Simulation summary

According to rev-vdW-DF2//r2SCAN+rVV10, the reaction Mg-O-H* + SiH3(NiPr2) → Mg-O-SiH3* + HNiPr2 (next cycle's ligand exchange; following O-H* + MgCp2 → O-Mg(C5H5)* + CpH and then O-Mg(C5H5)* + H2O → O-Mg(OH)* + CpH; the grafted Mg is bonded to two O and one OH of the surface) on α-cristobalite SiO2(101) slab with 4.9 single Si–OH groups per square nanometer of surface (1.63 nm² cell) (remark: not checked against measurements; includes a rearrangement of the surface; the reference surface relaxed to a lower form; the starting fragment isn't quite the equation's; the surface rearranged as it relaxed) has an adsorption energy E_ads of the reactant (negative = exothermic) of -1.06 eV.
According to r2SCAN+rVV10, the reaction Si-H* + PO(OMe)3 → Si-PO(OMe)2* + MeOH (ligand exchange on a hydrogen-ended surface) on dimerized silicon (100)-(2×1) with one Si–H bond per dimer atom (1.18 nm² cell) (remark: not checked against measurements) has an adsorption energy E_ads of the reactant (negative = exothermic) of -0.49 eV, a reaction energy from separated reactants to separated products of 0.34 eV, a relative energy of the adsorbed product state before desorption (separated reactants = 0) of 0.08 eV and a ΔE for desorption of the volatile product of 0.26 eV.